{"compound": "Li2In", "space_group": "Cmcm", "method": "r²SCAN", "crystallographic density Dx [g/cm³]": 3.84, "energy relative to competing phases [meV/atom]": -11, "atomisation energy per atom [eV per atom]": 2.21, "DOS at the Fermi level [per eV per atom]": 0.24}
{"compound": "NaSbTeO6", "space_group": "Imma", "method": "r²SCAN", "crystallographic density Dx [g/cm³]": 4.66, "energy relative to competing phases [meV/atom]": 32, "atomisation energy per atom [eV per atom]": 3.98}
{"compound": "Y2AlSi2", "space_group": "P4/mbm", "method": "r²SCAN", "crystallographic density Dx [g/cm³]": 4.28, "energy relative to competing phases [meV/atom]": 9, "atomisation energy per atom [eV per atom]": 5.00, "DOS at the Fermi level [per eV per atom]": 0.28}
{"compound": "LaCuZnP2", "space_group": "P3m1", "method": "r²SCAN", "crystallographic density Dx [g/cm³]": 5.66, "energy relative to competing phases [meV/atom]": -32, "atomisation energy per atom [eV per atom]": 4.13}
{"compound": "BaAgP", "space_group": "P6_3/mmc", "method": "GGA-PBEsol", "crystallographic density Dx [g/cm³]": 6.11, "DOS at the Fermi level [per eV per atom]": 0.02}
{"compound": "GeSe", "space_group": "Cmcm", "experiment": "GeSe (Pnma): cohesive energy = 642 kJ/mol (heats of formation); GeSe (orthorhombic, Pnma): density = 5.6 g/cm³ (298 K)", "method": "r2SCAN+rVV10", "crystallographic density Dx [g/cm³]": 5.54, "energy relative to competing phases [meV/atom]": 79, "atomisation energy per atom [eV per atom]": 3.54}
{"compound": "Ag3Sn", "space_group": "Pmm2", "experiment": "Ag3Sn (Pmmn): density = 9.83 g/cm³ (aged filings)", "method": "r²SCAN", "crystallographic density Dx [g/cm³]": 9.64, "energy relative to competing phases [meV/atom]": 67, "atomisation energy per atom [eV per atom]": 2.90, "DOS at the Fermi level [per eV per atom]": 0.30}
{"compound": "KGaGe", "space_group": "P63/mmc", "method": "GGA-PBE", "crystallographic density Dx [g/cm³]": 3.44, "energy relative to competing phases [meV/atom]": -36, "atomisation energy per atom [eV per atom]": 2.63, "DOS at the Fermi level [per eV per atom]": 0.01}
{"compound": "NaB3O5", "space_group": "I-42d", "experiment": "(Na2O)0.25(B2O3)0.75 (alloy, amorphous): density = 2.266 g/cm³ (annealed glass, batch composition, Archimedes in kerosene)", "method": "r²SCAN", "crystallographic density Dx [g/cm³]": 1.85, "energy relative to competing phases [meV/atom]": 18, "atomisation energy per atom [eV per atom]": 6.30}
{"compound": "Sc2Ge2O7", "space_group": "Fd-3m", "method": "r²SCAN", "crystallographic density Dx [g/cm³]": 5.20, "energy relative to competing phases [meV/atom]": -8, "atomisation energy per atom [eV per atom]": 6.02}
{"compound": "Y3Be2Si4", "space_group": "P-62m", "method": "r²SCAN", "crystallographic density Dx [g/cm³]": 4.12, "energy relative to competing phases [meV/atom]": 14, "atomisation energy per atom [eV per atom]": 5.03, "DOS at the Fermi level [per eV per atom]": 0.24}
{"compound": "NbMoGe4", "space_group": "P4/mmm", "method": "r²SCAN", "crystallographic density Dx [g/cm³]": 8.49, "energy relative to competing phases [meV/atom]": 67, "atomisation energy per atom [eV per atom]": 4.77, "DOS at the Fermi level [per eV per atom]": 0.28}
{"compound": "argyrodite Li6O(PO4)Cl", "method": "r2SCAN+rVV10", "crystallographic density Dx [g/cm³]": 2.29, "energy relative to competing phases [meV/atom]": 7, "atomisation energy per atom [eV per atom]": 4.61}
{"compound": "SrIr2Si2", "space_group": "I4/mmm", "method": "r²SCAN", "crystallographic density Dx [g/cm³]": 9.84, "energy relative to competing phases [meV/atom]": -122, "atomisation energy per atom [eV per atom]": 6.03, "DOS at the Fermi level [per eV per atom]": 0.24}
{"compound": "BaGa2Te4", "space_group": "I422", "method": "r2SCAN+rVV10", "crystallographic density Dx [g/cm³]": 5.37, "energy relative to competing phases [meV/atom]": 7, "atomisation energy per atom [eV per atom]": 3.54}
{"compound": "zinc-blende ZnSe", "space_group": "F-43m", "experiment": "density = 5.27 g/cm³ (zincblende), cohesive energy = 2.58 eV per atom (printed per chemical bond, four bonds per atom pair)", "method": "r2SCAN+rVV10", "crystallographic density Dx [g/cm³]": 5.34, "energy relative to competing phases [meV/atom]": -494, "atomisation energy per atom [eV per atom]": 3.02}